According to PET-MAD-S 1.6 (machine-learned potential), In7P4As3 (Cm) has a G_VRH of 27.42 GPa, a modulus of elasticity (Hill average) of 71.53 GPa, a νH of 0.304 and an empirical Vickers hardness estimate of 4.141 GPa.
At the r2SCAN+SOC level, Ni substituting for Pd in Ti6PdSb (Pm-3) (1 in 4) shows a mean density of states in a window of roughly ±0.4 eV centred on EF of 1.058 states/eV per atom.
At the HSE06 level, a (001)-oriented KCl2 surface (C2/m) (8.8 Å slab) shows an average nearest-neighbor distance of 2.677 Å, a film thickness (nucleus to nucleus) of 7.419 Å and a shortest interatomic distance of 2.224 Å.
At the mBEEF level, ordered In0.5Ga0.5S (Cm) shows a conduction-band effective mass of 0.37 m₀.
At the MACE-MPA-0 (machine-learned potential) level, In2Cu3Pd4 (C2/m) (remark: without LO-TO splitting) shows a maximum zone-center phonon frequency (no LO-TO splitting) of 183 cm-1.
At the r2SCAN level, a (110)-oriented AlCuIrZr surface (F-43m) (6.6 Å slab) shows an E_surf of 1.70 J m⁻².
At the r2SCAN level, IrHf2Si2 (P4/mbm) shows a R(589 nm) of 48.30 %, a n(589 nm) of 4.471, a n(193 nm) of 2.367 and an optical extinction coefficient at a wavelength of 193 nm of 2.321.
At the r2SCAN level, a Nb substitutional on Sc (next to 12 Al, 1 La and 3 Sc) in Al8Sc3La (P3m1) (on 1 of 9 sublattice sites) shows a substitutional energy of 0.74 eV.
At the r2SCAN level, Pd4Rh (R-3m) shows a V/N of 14.7 A^3/atom.
According to r2SCAN, a Pt substitutional on Pd in PdY2As2 (P6_3mc) (on 1 of 8 sublattice sites) (remark: doubtful) has a mean density of states in a window of roughly ±0.4 eV centred on EF of 0.184 states/eV per atom.
According to optB86b-vdW, a N substitutional on O (site 1 of 3) in monoclinic double perovskite HfLa2MgO6 (on 1 of 24 sublattice sites) has a net magnetic moment of the simulation cell (spin only) of 1 Bohr magnetons and a largest on-site spin moment of 0.489 Bohr magnetons.
At the vdW-DF3-opt2 level, the (001) surface of V3Mo (Cmcm) (4.3 Å film) (remark: doubtful: it includes the strain energy of another functional's geometry) shows an E_surf of 2.87 J m⁻².